Calculated properties

LaSn2 (No. 65) by PBEsol+SOC → phonon energy at 50% accumulation of the 77 K electrical resistivity 8.3 meV
Zr3Pt4Sb4 (I-42m) by r2SCAN meta-GGA → mean on-site interatomic force constant (IFC) for Zr 207 N/m, mean on-site interatomic force constant (IFC) for Pt 169 N/m, mean on-site interatomic force constant (IFC) for Sb 157 N/m
stannite-type Cu2ZnGeS4 by HSE06+SOC → Seebeck coefficient along a at zero doping and T = 900 K -468 μV K⁻¹, c-axis Seebeck coefficient α_c (undoped, T = 900 K) -398 μV K⁻¹
YBi2O4Cl (No. 123), absolute temperature 600 K by r2SCAN meta-GGA → 100 × F_cubic/F_harmonic at classical thermal displacements 21, 4ph percentage of the scattering rate of heat-carrying modes 14, 100 × κ_C/(κ_P + κ_C) 10
ThCr2Si2-type BaZn2P2 by r2SCAN meta-GGA → phonon band centre 164 cm-1, Θ_D from the first moment of the phonon DOS 314 K, maximum phonon gap width Δω_max 33 cm-1, E_ZPE 30.4 meV atom⁻¹, constant-volume specific heat capacity at 298 K 0.354 J/g·K
CoMn2O6 (No. 12) by r²SCAN+U+rVV10 → rms displacement of Co along the a axis at 298 K 0.076 Å, root mean square displacement (RMSD) of Co along the crystallographic b axis at 298 K 0.051 Å, rms vibrational amplitude of cobalt in the c direction at 298 K 0.080 Å, rms displacement of Mn along the a axis at 298 K 0.078 Å, root mean square displacement (RMSD) of Mn along the crystallographic b axis at 298 K 0.052 Å, rms vibrational amplitude of manganese in the c direction at 298 K 0.081 Å
GeS (No. 11) by r²SCAN+rVV10 → energy above the convex hull 50 meV atom⁻¹, cohesive energy per atom 3.82 eV atom⁻¹, calculated density 4.03 g cm⁻³ [observed: GeS (Pnma): cohesive energy 715 kJ/mol (heats of formation); GeS (amorphous): density 3.31 g/cm³]
ZnBe3Te4 (P-43m), holes by HSE06+SOC → S (300 K, doping 1e+18 cm⁻³) 447 μV K⁻¹, S (300 K, doping 1e+19 cm⁻³) 254 μV K⁻¹, S (300 K, doping 1e+20 cm⁻³) 94 μV K⁻¹, S (300 K, doping 1e+21 cm⁻³) 27 μV K⁻¹